Relaxed structures from a DFT study of these cases:
- a Si vacancy with added 4 H near the interface of Si2N2O on Si(001)
- a Si vacancy near the interface of Si2N2O on Si(001)

They can include metastable forms and reference structures, such as a clean host or a free molecule. Learned potentials proposed many of the starting structures, and made any amorphous part.

A periodic cell (H12N50O25Si160), relaxed in r2SCAN:
247
Lattice="11.5491 0 0 0 11.5491 0 -0.0578 0.2343 28.0609" pbc="T T T"
O 7.358 7.465 0.11
N 11.327 0.232 0.173
N 3.504 3.331 0.356
Si 9.493 3.911 0.721
Si 6.537 11.483 0.673
Si 1.385 0.332 0.891
Si 5.103 3.699 0.917
Si 5.893 7.626 0.869
Si 1.37 7.768 0.911
Si 9.701 0.099 0.987
Si 10.485 7.807 0.985
Si 2.08 4.022 1.14
Si 1.908 9.811 2.029
Si 5.821 1.812 2.099
Si 9.629 5.871 2.071
Si 5.966 9.644 2.091
Si 9.531 2.063 2.248
Si 5.589 5.705 2.182
Si 9.763 9.673 2.243
Si 1.68 2.085 2.407
Si 1.933 5.98 2.361
Si 7.65 5.813 3.433
Si 3.906 9.76 3.368
Si 3.816 1.919 3.477
Si 7.63 1.992 3.585
Si 11.483 5.773 3.584
Si 7.792 9.62 3.557
Si 0.104 9.751 3.599
Si 11.368 2.042 3.734
Si 3.835 5.928 3.686
Si 3.842 0.046 4.874
Si 3.845 3.882 4.861
Si 7.683 3.942 4.886
Si 7.688 7.704 4.89
Si 0.003 7.768 4.89
Si 3.879 7.9 4.9
Si 7.708 11.582 4.897
Si 11.525 0.074 4.999
Si 11.491 3.948 5.035
Si 5.771 0.062 6.244
Si 5.757 3.943 6.238
Si 1.939 0.071 6.281
Si 1.941 3.897 6.259
Si 9.558 3.942 6.319
Si 1.938 7.789 6.251
Si 5.781 7.807 6.282
Si 9.62 7.753 6.251
Si 9.591 11.596 6.316
Si 1.938 1.997 7.634
Si 5.78 2.013 7.593
Si 9.599 1.999 7.641
Si 1.958 5.835 7.592
Si 5.753 5.851 7.621
Si 9.617 5.862 7.648
Si 1.915 9.696 7.638
Si 5.778 9.724 7.649
Si 9.589 9.663 7.645
Si -0.005 2.002 8.973
Si 3.865 2.025 8.973
Si 7.681 2.012 8.991
Si 0.028 5.823 8.955
Si 3.839 5.829 8.996
Si 7.691 5.859 8.979
Si -0.016 9.676 8.981
Si 3.846 9.713 9.005
Si 7.685 9.712 9.023
Si 3.853 0.128 10.343
Si 0.033 7.733 10.319
Si 3.843 7.759 10.327
Si 7.671 7.764 10.34
Si -0.022 11.62 10.311
Si 7.696 0.108 10.365
Si 0.01 3.919 10.352
Si 3.841 3.912 10.388
Si 7.715 3.938 10.352
Si 9.637 7.73 11.625
Si 1.896 0.137 11.656
Si 5.772 0.101 11.717
Si 9.637 0.102 11.709
Si 5.798 3.934 11.708
Si 9.643 3.899 11.737
Si 5.748 7.716 11.691
Si 1.945 7.785 11.707
Si 1.898 3.931 11.763
Si 9.655 9.657 12.94
Si 9.595 5.856 13.043
Si 5.738 9.663 12.963
Si 1.977 9.774 12.979
Si 1.793 1.992 13.117
Si 5.94 2.038 13.074
Si 5.758 5.815 13.114
Si 1.932 5.881 13.105
Si 9.708 1.986 13.161
H 3.049 1.903 13.893
H 4.793 2.117 14.012
Si 7.697 9.532 14.202
Si 0.038 9.823 14.265
Si 11.505 5.995 14.384
Si 3.865 9.761 14.373
Si 7.806 1.934 14.508
Si 3.848 5.84 14.514
Si 7.699 5.764 14.452
Si -0.003 2.069 14.679
Si 7.651 11.363 15.585
Si 4.247 0.154 15.671
H 3.342 2.888 15.654
Si 7.611 7.725 15.723
Si 3.78 7.848 15.728
Si -0.021 8.003 15.661
Si 7.824 3.88 15.895
Si 0.026 4.209 15.863
Si 11.376 11.508 15.898
Si 3.779 4.192 16.228
H 2.869 11.245 16.506
Si 9.56 8.218 16.912
Si 5.876 10.597 16.929
Si 1.833 7.884 17.099
Si 5.673 8.129 17.071
Si 5.897 3.661 17.237
Si 9.334 11.118 17.165
Si 9.739 4.419 17.32
Si 1.79 4.716 17.392
Si 1.579 11.081 17.386
O 9.288 1.001 18.011
N 1.816 9.451 18.03
N 1.642 6.358 18.076
N 9.101 9.59 18.057
N 6.089 2.176 18.26
H 10.075 3.349 18.283
O 5.319 7.226 18.437
O 1.472 3.532 18.516
Si 9.765 6.585 18.477
N 1.862 0.666 18.641
N 6.324 4.674 18.642
Si 6.158 0.473 18.711
N 8.249 7.158 19.089
Si 1.7 2.228 19.44
Si 5.51 5.952 19.438
Si 8.848 1.446 19.497
Si 6.643 3.238 19.511
Si 8.284 8.851 19.482
N 4.839 11.21 19.595
Si 3.297 0.344 19.712
Si 1.087 6.578 19.727
N 10.991 7.051 19.687
Si 1.625 9.453 19.743
N 7.495 0.466 19.881
N 3.353 2.052 19.948
H 7.902 6.677 19.914
O 6.797 9.38 19.935
N 8.242 3.002 19.978
N 4.106 5.124 20.007
O 0.05 9.671 20.084
N 2.088 7.918 20.379
O 10.124 1.161 20.456
N 2.51 10.635 20.624
Si 4.11 3.402 20.663
Si 5.494 10.008 20.747
O 5.699 3.093 20.844
N 1.331 5.317 20.802
O 6.269 6.465 20.845
Si 10.813 8.407 20.755
N 0.794 2.494 20.957
N 9.195 8.788 20.96
Si 2.996 5.465 21.252
N 4.717 8.583 21.438
Si 7.482 0.332 21.597
Si 10.833 2.066 21.607
Si 8.421 3.262 21.692
O 10.032 3.494 21.802
Si 1.33 3.904 21.803
Si 3.072 8.125 21.834
N 3.048 3.866 21.879
N 6.011 11.133 21.985
H 7.674 4.434 22.126
Si 5.9 7.447 22.116
O -0.039 8.201 22.21
Si 2.414 10.78 22.299
N 8.699 10.976 22.353
N 8.026 1.767 22.498
N 3.049 6.573 22.53
Si 8.662 9.294 22.503
O 3.601 0.189 22.733
N 7.147 8.479 22.766
O 1.062 11.418 22.857
N 2.591 9.261 23.007
Si 5.126 0.323 23.222
N 10.74 1.42 23.228
Si 9.123 0.715 23.422
N 5.164 2.035 23.386
H 6.043 2.533 23.425
N 0.799 4.261 23.449
N 5.375 6.381 23.473
H 6.754 8.818 23.646
Si 11.087 8.079 23.77
Si 0.802 1.084 23.901
O 7.942 6.062 23.865
N 10.527 6.5 23.95
N 9.716 9.124 23.933
N 2.19 2.122 23.965
Si 3.771 5.968 24.002
Si 3.867 2.602 24.303
N 3.489 4.31 24.447
Si 11.311 5.103 24.436
Si 6.523 5.964 24.616
Si 1.884 3.674 24.678
Si 2.19 9.365 24.663
Si 9.202 5.94 24.828
N 5.402 11.351 24.816
N 0.871 8.224 24.864
N 8.508 11.566 24.917
N 9.866 4.35 25.02
H 1.783 10.704 24.967
H 5.221 10.404 25.122
O 6.551 4.461 25.222
Si 9.192 10.036 25.297
N 3.205 6.785 25.414
O 0.561 0.714 25.463
O 3.456 9.299 25.75
O 6.429 7.106 25.782
N 0.665 5.536 25.884
Si 1.508 6.985 25.885
N 4.122 2.07 25.97
Si 5.411 0.968 26.072
N 6.854 1.952 26.149
O 8.065 9.191 26.126
O 8.911 6.681 26.246
N 9.786 1.738 26.328
N 1.626 3.239 26.343
O 10.404 10.491 26.293
Si 8.249 0.982 26.377
Si 9.756 3.432 26.449
Si 10.97 0.478 26.551
Si 6.87 3.62 26.599
Si 7.694 7.7 26.612
Si 3.552 7.942 26.657
Si 2.939 2.431 27.146
Si 0.792 4.42 27.265
N 8.363 3.881 27.368
N 1.992 7.67 27.398
O 5.443 11.649 27.459
O 5.775 4.244 27.572
H 10.031 8.18 27.631
N 10.783 3.98 27.698
O 4.72 8.021 27.735
O 2.408 1.008 27.785
N 8.138 0.287 28.009

A periodic cell (H12N50O25Si160), relaxed in r2SCAN:
247
Lattice="11.5491 0 0 0 11.5491 0 -0.0578 0.2343 28.0609" pbc="T T T"
O 7.366 7.453 0.114
N 11.326 0.248 0.175
N 3.501 3.339 0.359
Si 9.49 3.915 0.709
Si 6.538 11.487 0.673
Si 1.383 0.339 0.891
Si 5.103 3.703 0.912
Si 5.9 7.623 0.868
Si 1.369 7.771 0.911
Si 9.7 0.108 0.983
Si 10.485 7.809 0.97
Si 2.075 4.028 1.139
Si 9.626 5.871 2.049
Si 1.903 9.814 2.023
Si 5.819 1.814 2.092
Si 5.97 9.643 2.084
Si 9.527 2.07 2.239
Si 5.591 5.703 2.176
Si 9.761 9.677 2.22
Si 1.675 2.09 2.406
Si 1.925 5.983 2.359
Si 3.906 9.76 3.349
Si 7.658 5.806 3.414
Si 3.815 1.919 3.467
Si 7.801 9.62 3.54
Si 7.63 1.991 3.575
Si 11.468 5.768 3.568
Si 0.091 9.751 3.585
Si 11.359 2.043 3.726
Si 3.833 5.926 3.672
Si 3.843 3.881 4.846
Si 3.839 0.042 4.856
Si 7.685 3.939 4.871
Si 7.709 7.698 4.859
Si 11.524 7.764 4.865
Si 3.878 7.9 4.875
Si 7.712 11.578 4.882
Si 11.513 0.072 4.985
Si 11.478 3.949 5.025
Si 5.771 0.054 6.219
Si 1.933 3.897 6.235
Si 5.758 3.941 6.215
Si 1.915 7.783 6.193
Si 5.804 7.8 6.224
Si 1.932 0.065 6.255
Si 9.549 3.938 6.316
Si 9.612 7.745 6.262
Si 9.585 11.59 6.312
Si 1.936 5.85 7.542
Si 1.932 1.993 7.602
Si 5.779 2.007 7.562
Si 9.592 1.994 7.636
Si 5.769 5.865 7.573
Si 1.892 9.672 7.585
Si 5.799 9.696 7.596
Si 9.598 5.845 7.663
Si 9.585 9.665 7.654
Si 3.862 2.017 8.93
Si 0.031 5.814 8.94
Si 3.839 5.879 8.896
Si 3.847 9.638 8.892
Si -0.002 1.999 8.953
Si 7.666 2.003 8.977
Si 7.66 5.839 8.998
Si -0.004 9.677 8.977
Si 7.668 9.707 9.023
Si 3.841 3.987 10.248
Si 3.864 11.574 10.182
Si 0.026 3.907 10.339
Si 0.021 7.723 10.301
Si 3.836 7.75 10.307
Si 7.654 7.759 10.345
Si 0.004 11.633 10.305
Si 7.671 0.112 10.365
Si 7.671 3.9 10.372
Si 9.629 7.729 11.62
Si 1.989 11.644 11.572
Si 5.692 11.613 11.649
Si 1.972 3.947 11.686
Si 5.698 3.914 11.68
Si 9.642 3.924 11.696
Si 5.731 7.713 11.7
Si 1.927 7.759 11.687
Si 9.636 11.632 11.672
Si 2.611 1.986 12.827
Si 5.031 1.985 12.855
Si 9.643 9.656 12.933
Si 1.922 9.758 12.943
Si 9.757 1.997 13.026
Si 9.594 5.857 13.04
Si 5.706 9.677 12.972
Si 5.743 5.788 13.104
Si 1.933 5.853 13.099
H 2.042 1.908 14.201
H 5.56 2.017 14.25
Si 7.686 9.572 14.196
Si 3.787 9.694 14.332
Si 0.01 9.824 14.279
Si 7.691 5.774 14.443
Si 11.502 5.959 14.39
Si 3.85 5.827 14.512
Si 8.483 1.945 14.972
Si 10.896 2.022 15.11
H 3.912 1.12 15.534
H 3.349 2.922 15.624
Si 7.729 11.353 15.638
Si 7.615 7.748 15.711
Si 3.774 7.819 15.733
Si -0.023 7.982 15.667
Si 11.509 4.218 15.928
Si 7.858 3.966 15.967
Si 3.835 11.28 16.035
Si 11.428 11.428 15.997
Si 3.776 4.204 16.242
Si 9.556 8.171 16.945
Si 5.918 10.646 16.953
Si 1.835 7.879 17.114
Si 5.678 8.151 17.062
Si 9.394 11.032 17.239
Si 5.901 3.669 17.256
Si 1.825 11.086 17.301
Si 9.725 4.482 17.419
Si 1.773 4.71 17.411
N 1.865 9.435 18.025
O 9.316 0.929 18.067
N 1.643 6.354 18.09
N 9.106 9.522 18.116
N 6.093 2.184 18.278
H 10.057 3.333 18.292
O 5.334 7.244 18.43
O 1.487 3.523 18.531
N 1.927 0.666 18.625
Si 9.767 6.576 18.551
N 6.323 4.683 18.657
Si 6.165 0.486 18.756
N 8.245 7.129 19.156
Si 1.724 2.212 19.443
Si 5.512 5.97 19.444
Si 8.861 1.431 19.524
Si 6.653 3.249 19.528
Si 8.284 8.818 19.533
N 4.854 11.213 19.625
Si 3.314 0.349 19.732
Si 1.093 6.59 19.744
N 11.003 7.072 19.721
Si 1.632 9.468 19.727
N 7.495 0.472 19.913
N 3.373 2.057 19.979
N 8.252 2.997 19.989
N 4.109 5.138 20.011
H 7.911 6.641 19.981
O 6.804 9.376 19.965
O 0.057 9.69 20.074
N 2.088 7.932 20.389
O 10.129 1.155 20.493
N 2.512 10.641 20.63
Si 4.12 3.415 20.679
N 1.336 5.321 20.808
Si 10.831 8.437 20.774
Si 5.503 10.011 20.773
O 5.712 3.114 20.862
O 6.259 6.477 20.858
N 0.808 2.49 20.963
N 9.207 8.786 20.999
Si 2.999 5.477 21.259
N 4.716 8.592 21.455
Si 7.486 0.337 21.627
Si 10.849 2.071 21.624
Si 8.434 3.263 21.703
O 10.045 3.499 21.811
Si 1.341 3.906 21.804
Si 3.068 8.137 21.843
N 3.059 3.882 21.891
N 6.018 11.134 22.013
H 7.689 4.44 22.128
Si 5.896 7.457 22.131
O -0.018 8.248 22.231
Si 2.414 10.786 22.304
N 8.706 10.981 22.374
N 8.033 1.775 22.519
N 3.048 6.584 22.538
Si 8.663 9.298 22.531
O 3.601 0.199 22.73
N 7.142 8.491 22.785
O 1.063 11.421 22.87
N 2.598 9.272 23.022
Si 5.121 0.329 23.234
N 10.749 1.43 23.247
Si 9.133 0.722 23.438
N 5.168 2.04 23.396
H 6.049 2.534 23.438
N 0.805 4.264 23.45
N 5.374 6.387 23.48
H 6.735 8.849 23.651
Si 11.094 8.094 23.783
Si 0.81 1.089 23.912
O 7.944 6.069 23.861
N 10.536 6.51 23.94
N 2.197 2.127 23.972
Si 3.771 5.975 24.008
N 9.715 9.124 23.958
Si 3.872 2.612 24.311
Si 11.317 5.111 24.43
N 3.492 4.318 24.457
Si 6.527 5.968 24.616
Si 1.886 3.68 24.681
Si 2.195 9.376 24.675
Si 9.208 5.951 24.818
N 5.389 11.354 24.828
N 0.874 8.236 24.879
N 8.507 11.568 24.928
N 9.869 4.36 25.011
H 1.792 10.715 24.983
H 5.195 10.41 25.135
O 6.552 4.463 25.216
Si 9.191 10.041 25.316
N 3.207 6.793 25.419
O 0.569 0.72 25.475
O 6.436 7.106 25.786
O 3.459 9.305 25.763
N 0.667 5.543 25.882
Si 1.512 6.991 25.889
N 4.123 2.08 25.978
Si 5.407 0.973 26.079
O 8.063 9.199 26.146
N 6.851 1.956 26.151
O 8.92 6.691 26.237
N 9.785 1.746 26.324
N 1.626 3.244 26.345
O 10.406 10.5 26.305
Si 8.247 0.989 26.38
Si 9.755 3.441 26.439
Si 10.971 0.489 26.555
Si 6.868 3.625 26.594
Si 7.7 7.701 26.615
Si 3.556 7.945 26.662
Si 2.937 2.438 27.15
Si 0.791 4.426 27.262
N 8.362 3.889 27.357
N 1.998 7.669 27.405
O 5.439 11.653 27.465
O 5.773 4.249 27.566
H 10.042 8.179 27.615
N 10.781 3.986 27.689
O 4.728 8.02 27.735
O 2.409 1.015 27.788
N 8.136 0.296 28.01

A periodic cell (H12N50O25Si160), relaxed in HSE06:
247
Lattice="11.5491 0 0 0 11.5491 0 -0.0578 0.2343 28.0609" pbc="T T T"
O 7.346 7.477 0.101
N 11.328 0.23 0.169
N 3.507 3.323 0.368
Si 9.505 3.911 0.726
Si 6.545 11.497 0.674
Si 1.383 0.33 0.89
Si 5.102 3.693 0.935
Si 5.884 7.63 0.861
Si 1.364 7.76 0.91
Si 9.705 0.103 0.98
Si 10.48 7.804 1.004
Si 2.084 4.016 1.142
Si 1.898 9.806 2.03
Si 5.822 1.809 2.116
Si 9.627 5.867 2.085
Si 5.962 9.649 2.086
Si 5.584 5.709 2.185
Si 9.76 9.679 2.247
Si 9.535 2.062 2.251
Si 1.679 2.081 2.409
Si 1.929 5.976 2.362
Si 7.643 5.811 3.436
Si 3.901 9.76 3.365
Si 3.813 1.913 3.482
Si 7.634 1.991 3.591
Si 11.481 5.769 3.589
Si 7.785 9.62 3.555
Si 0.099 9.748 3.604
Si 11.368 2.04 3.739
Si 3.83 5.928 3.689
Si 3.834 0.042 4.877
Si 3.84 3.879 4.86
Si 7.677 3.94 4.889
Si 7.681 7.703 4.889
Si -0.004 7.763 4.893
Si 3.872 7.901 4.9
Si 7.703 11.578 4.898
Si 11.52 0.072 5.002
Si 11.486 3.946 5.041
Si 5.764 0.058 6.244
Si 5.749 3.938 6.239
Si 1.933 0.067 6.285
Si 1.937 3.893 6.261
Si 9.548 3.939 6.321
Si 9.609 7.749 6.251
Si 1.931 7.785 6.252
Si 5.774 7.803 6.282
Si 9.584 11.591 6.316
Si 1.93 1.994 7.636
Si 5.771 2.008 7.593
Si 9.588 1.994 7.64
Si 1.95 5.83 7.593
Si 5.744 5.846 7.62
Si 9.598 5.857 7.65
Si 1.906 9.692 7.638
Si 5.77 9.72 7.648
Si 9.58 9.658 7.643
Si 0.011 5.814 8.946
Si -0.017 1.998 8.97
Si 3.856 2.021 8.974
Si 7.67 2.007 8.992
Si 3.832 5.822 8.998
Si 7.673 5.852 8.99
Si 3.837 9.709 9.002
Si 7.677 9.706 9.023
Si 11.522 9.669 8.978
Si 3.842 0.121 10.34
Si -0.01 3.916 10.347
Si 0.012 7.72 10.306
Si 3.833 7.754 10.323
Si 7.654 7.763 10.347
Si 11.511 11.615 10.304
Si 7.688 0.101 10.364
Si 3.83 3.905 10.391
Si 7.7 3.926 10.361
Si 1.88 0.13 11.645
Si 9.624 7.723 11.625
Si 5.762 0.097 11.713
Si 9.627 0.098 11.71
Si 5.782 3.919 11.721
Si 9.631 3.891 11.743
Si 5.729 7.725 11.701
Si 1.923 7.761 11.684
Si 1.879 3.924 11.753
Si 1.909 9.748 12.942
Si 9.636 9.651 12.937
Si 9.588 5.852 13.046
Si 5.714 9.676 12.98
Si 1.767 1.987 13.104
Si 5.935 2.016 13.088
Si 5.755 5.813 13.108
Si 1.918 5.87 13.101
Si 9.708 1.976 13.168
H 3.045 1.933 13.844
H 4.785 2.074 14.019
Si 7.683 9.531 14.202
Si 3.783 9.694 14.325
Si 0.008 9.828 14.274
Si 11.499 5.991 14.389
Si 7.805 1.928 14.514
Si 3.845 5.826 14.499
Si 7.689 5.766 14.452
Si -0.006 2.045 14.689
H 3.923 1.109 15.564
H 3.337 2.922 15.624
Si 7.666 11.353 15.592
Si 7.615 7.731 15.723
Si 3.771 7.816 15.723
Si -0.018 8.002 15.664
Si 7.822 3.883 15.891
Si 0.027 4.199 15.86
Si 11.455 11.493 15.938
Si 3.83 11.26 16.041
Si 3.783 4.204 16.23
Si 9.561 8.224 16.915
Si 5.905 10.613 16.951
Si 1.835 7.878 17.109
Si 5.675 8.136 17.057
Si 5.903 3.665 17.245
Si 9.374 11.117 17.166
Si 9.736 4.43 17.309
Si 1.82 11.077 17.297
Si 1.788 4.712 17.394
O 9.292 0.994 18.016
N 1.859 9.43 18.02
N 1.642 6.351 18.076
N 9.106 9.591 18.052
N 6.088 2.179 18.265
H 10.047 3.356 18.273
O 5.33 7.224 18.415
O 1.493 3.514 18.503
Si 9.769 6.593 18.476
N 1.931 0.66 18.62
N 6.325 4.674 18.642
Si 6.163 0.481 18.741
N 8.255 7.167 19.09
Si 1.729 2.213 19.428
Si 5.511 5.957 19.432
Si 8.856 1.446 19.498
Si 6.647 3.24 19.516
Si 8.296 8.858 19.48
N 4.856 11.215 19.616
Si 3.313 0.344 19.723
Si 1.092 6.578 19.727
N 10.996 7.048 19.683
Si 1.637 9.456 19.721
N 7.5 0.475 19.891
H 7.898 6.688 19.909
O 6.812 9.391 19.937
N 3.371 2.052 19.971
N 8.249 3.003 19.973
N 4.112 5.125 20.004
O 0.065 9.664 20.071
N 2.091 7.918 20.376
O 10.128 1.163 20.456
N 2.523 10.629 20.624
Si 4.12 3.41 20.669
Si 10.826 8.409 20.745
O 5.709 3.107 20.849
N 1.342 5.314 20.797
O 6.265 6.475 20.835
Si 5.513 10.016 20.76
N 0.808 2.491 20.945
N 9.21 8.8 20.953
Si 3.001 5.472 21.247
N 4.726 8.594 21.441
Si 7.494 0.338 21.605
Si 10.848 2.065 21.599
Si 8.437 3.258 21.685
O 10.046 3.49 21.79
Si 1.343 3.899 21.798
Si 3.077 8.135 21.823
N 3.059 3.879 21.883
N 6.026 11.14 22
H 7.696 4.432 22.122
Si 5.902 7.451 22.112
O -0.046 8.193 22.207
Si 2.423 10.778 22.299
N 8.709 10.979 22.356
N 8.042 1.769 22.497
N 3.068 6.582 22.519
Si 8.671 9.296 22.495
O 3.614 11.725 22.744
N 7.157 8.479 22.754
O 1.08 11.432 22.855
N 2.588 9.258 23.005
Si 5.133 0.327 23.234
N 10.753 1.422 23.219
Si 9.14 0.719 23.417
N 5.166 2.037 23.398
H 6.042 2.538 23.42
N 0.8 4.26 23.443
N 5.382 6.388 23.473
H 6.767 8.818 23.633
Si 11.084 8.075 23.765
Si 0.813 1.093 23.897
O 7.946 6.055 23.871
N 9.72 9.126 23.928
N 2.194 2.137 23.967
Si 3.776 5.975 23.995
N 10.526 6.498 23.961
Si 3.866 2.611 24.307
N 3.491 4.321 24.448
Si 11.313 5.099 24.43
Si 6.528 5.979 24.621
Si 1.886 3.691 24.683
Si 2.18 9.356 24.657
Si 9.203 5.939 24.837
N 5.41 11.36 24.829
N 0.867 8.212 24.858
N 8.525 11.578 24.916
N 9.871 4.355 25.029
H 1.749 10.688 24.958
H 5.194 10.424 25.141
O 6.552 4.489 25.255
Si 9.202 10.044 25.29
N 3.205 6.799 25.404
O 0.563 0.718 25.456
O 6.437 7.136 25.768
O 3.437 9.306 25.755
N 0.691 5.514 25.867
Si 1.511 6.978 25.874
N 4.126 2.081 25.973
Si 5.421 0.987 26.072
N 6.866 1.965 26.148
O 8.084 9.2 26.127
O 8.905 6.686 26.248
N 9.795 1.744 26.332
N 1.636 3.235 26.345
O 10.412 10.497 26.286
Si 8.259 0.99 26.377
Si 10.975 0.482 26.546
Si 9.764 3.437 26.457
Si 6.882 3.628 26.613
Si 7.698 7.715 26.608
Si 3.54 7.948 26.655
Si 2.943 2.43 27.152
Si 0.803 4.414 27.262
N 8.377 3.883 27.379
N 1.983 7.66 27.394
O 5.451 11.678 27.465
O 5.794 4.226 27.603
N 10.793 3.989 27.701
O 4.705 8.016 27.734
H 10.02 8.169 27.652
O 2.408 1.011 27.793
N 8.143 0.298 28.009
